Computed values

[DFT (PBEsol)] TiMnAgS₄ (Imma, #74), under biaxial strain of -1.5% in the (001) plane: volume = 18.1 Å^3/atom
[DFT (PBEsol)] MnPt2Co3 (C2/m), +1.5% uniaxial strain along [010]: volume = 12.4 Å^3/atom
[r2SCAN meta-GGA] TaHf2Cr4Mo (Pmmm): volume = 15.1 Å^3/atom
[B3LYP] PtCs₂TeO₆ (P3̄m1, #164): volume = 20.8 Å^3/atom